Computed values

Q: What does r²SCAN give for Nb<sub>3</sub>V<sub>4</sub>W<sub>2</sub> (P-3m1)?
A: The resistivity times mean free path along worst axis is 9.51 ×10⁻¹⁶ Ω m².

Q: What does r²SCAN give for Sc3Zn9Ga2 (Immm)?
A: The resistivity times mean free path along worst axis is 19.7 ×10⁻¹⁶ Ω m².

Q: What does r²SCAN give for Ni<sub>5</sub>AlSi (P4/mmm)?
A: The resistivity times mean free path along worst axis is 13.8 ×10⁻¹⁶ Ω m² and the spin polarisation of current is 5 %.

Q: What does r²SCAN give for Zr5Ni2Ir (I4/mcm)?
A: The resistivity times mean free path along worst axis is 26.6 ×10⁻¹⁶ Ω m².

Task: estimate the r²SCAN result for Ti<sub>7</sub>Co<sub>3</sub> (P6<sub>3</sub>mc).
Answer: resistivity times mean free path along worst axis 26.3 ×10⁻¹⁶ Ω m²

Task: estimate the r²SCAN result for Ag3Cd4 (Immm).
Answer: resistivity times mean free path along worst axis 10.5 ×10⁻¹⁶ Ω m²

Task: estimate the r²SCAN result for BaRh<sub>3</sub>BAs (Cmcm).
Answer: resistivity times mean free path along worst axis 69.4 ×10⁻¹⁶ Ω m²

Q: What does r²SCAN give for Ca<sub>2</sub>Pt<sub>9</sub>Ga<sub>6</sub> (P6/mmm)?
A: The resistivity times mean free path along worst axis is 27.1 ×10⁻¹⁶ Ω m².

Task: estimate the r²SCAN result for CrB-type SrGe (Cmcm).
Answer: resistivity times mean free path along worst axis 94.3 ×10⁻¹⁶ Ω m²

Q: What does r²SCAN give for PtAuZn<sub>2</sub> (Cmmm)?
A: The resistivity times mean free path along worst axis is 15.1 ×10⁻¹⁶ Ω m².

Q: What does r²SCAN give for YTiP (P4/nmm)?
A: The resistivity times mean free path along worst axis is 46.6 ×10⁻¹⁶ Ω m² and the spin polarisation of current is 27 %.

Q: What does r²SCAN give for K2IrTa3O12 (R-3m)?
A: The resistivity times mean free path along worst axis is 146 ×10⁻¹⁶ Ω m² and the spin polarisation of current is 100 %.

Task: estimate the r²SCAN result for PtCu<sub>6</sub>Ga<sub>2</sub> (C2/c).
Answer: resistivity times mean free path along worst axis 17.4 ×10⁻¹⁶ Ω m²

Task: estimate the r²SCAN result for Sr2Rh2Cu15 (R-3m).
Answer: resistivity times mean free path along worst axis 20.0 ×10⁻¹⁶ Ω m²

Q: What does r²SCAN give for Mg<sub>2</sub>Ni<sub>4</sub>Ga<sub>3</sub> (Cmce)?
A: The resistivity times mean free path along worst axis is 16.9 ×10⁻¹⁶ Ω m².

Q: What does r²SCAN give for Sc<sub>3</sub>Ni<sub>8</sub>Sn (R3m)?
A: The resistivity times mean free path along worst axis is 19.6 ×10⁻¹⁶ Ω m².